First-principles data

the gas-phase reaction GaMe2(NEtMe) → GaMe2 + NEtMe by a collision-limit estimate on ωB97M(2)//PBE0-D3(BJ) (remark: not checked against measurements) => log10 of an upper bound on the high-pressure rate constant in s⁻¹ (200 °C) -18.1, log10 of an upper bound on the high-pressure rate constant in s⁻¹ (300 °C) -11.5, log10 of an upper bound on the high-pressure rate constant in s⁻¹ (400 °C) -6.9
unsupported ultrathin film of rutile-phase TiO2 (P42/mnm) consisting of 2 cation planes parallel to (110), clean surface by r²SCAN+rVV10 (remark: not checked against measurements) => mean cation Bader charge in cation layer 1 (counted from the surface, mean of both faces) 2.30 e
Ga vacancy near the interface of amorphous SiO2 on amorphous InGaZnO4 (model 2), 2.4 Å into the a-InGaZnO4 from interface 1 by HISS (remark: one site in one model; the defect moves or rebonds away from this site; includes a wider rearrangement of the stack; the same calculation in HSE06 missed its lab check) => transition level above valence band of amorphous InGaZnO4 (+1/-1) 2.34 eV, transition level above valence band of amorphous InGaZnO4 (-1/-3) 2.40 eV
clean, distorted cubic TaN(100) surface, surface Ta atom (bonded to H and 5 N; 0.6 Å below the adsorbate-free surface's top heavy atom; one of 2 alike) beside intact adsorbed SiH4, θ = 0.65 nm⁻² by r²SCAN ΔSCF on r²SCAN+rVV10 geometries (remark: its lab check passed, but had no case like this; the thin slab distorts; the surface is metastable, as it has a lower form; the slab is probably too thin, so it may be 0.4 eV off; its calibration, in a metal, may not carry over; at best metastable, as a reacted form is lower) => core-level Ta 4f7/2 binding energy (from the Fermi level, calibrated to one measured line) 23.80 eV